First-principles data

- unmodified copper (110), ordered monolayer of the amine C18H39N (R-NH2 → RNH2*, R = octadecyl), 5.58 molecules per nm², 1 per cell: rev-vdW-DF2 (remark: not checked against measurements) bare-substrate work function 4.72 eV
- unmodified aluminum (111), ordered monolayer of the sulfonic acid C6H6O3S (R-SO3H → RSO3* + ½ H2, R = phenyl), 4.84 molecules per nm², 2 per cell: rev-vdW-DF2 (remark: not checked against measurements) bare-substrate work function 4.24 eV
- unmodified tantalum (110), ordered monolayer of the sulfonic acid C12H26O3S (R-SO3H → RSO3* + ½ H2, R = dodecyl), 4.35 molecules per nm², 1 per cell: optB88-vdW on rev-vdW-DF2 geometries (remark: not checked against measurements; noisy by about 0.05 eV) bare-substrate work function 4.99 eV
- unmodified iridium (111), ordered monolayer of the alkyne C8H6 (R-C≡CH → RCC* + ½ H2, R = phenyl), 3.93 molecules per nm², 2 per cell: r2SCAN+rVV10 on rev-vdW-DF2 geometries (remark: not checked against measurements) bare-substrate work function 5.64 eV
- bare (110) surface of RuO2, ordered monolayer of the thiol C12H26S (R-SH → RS* + H*, R = dodecyl, H* on a surface anion), 5.1 molecules per nm², 2 per cell: rev-vdW-DF2 (remark: not checked against measurements; r2SCAN+rVV10's magnetism here may be an artefact) bare-substrate work function 5.69 eV
- bare Ag(111), ordered monolayer of the alkyne C12H5F17 (R-C≡CH → RCC* + ½ H2, R = 1H,1H,2H,2H-perfluorodecyl), 2.78 molecules per nm², 1 per cell: optB88-vdW on rev-vdW-DF2 geometries (remark: not checked against measurements; noisy by about 0.05 eV) bare-substrate work function 4.79 eV